First-principles data

| Compound | Space group | System | Functional | Volume per atom [Å³/atom] |
|---|---|---|---|---|
| InAl2NAs2 | P3m1 | -3% biaxial strain in the (0001) plane | PET-OMAD-S (machine-learned potential) | 19.3 |
| Pb₂HgSeS₂ | C2/c, no. 15 | - | vdW-DF-cx | 25.3 |
| SrAcGaO₄ | I4mm, no. 107 | - | r2SCAN+D3(BJ) | 13.7 |
| YTaAl | P4/nmm | - | HSE06 | 22.6 |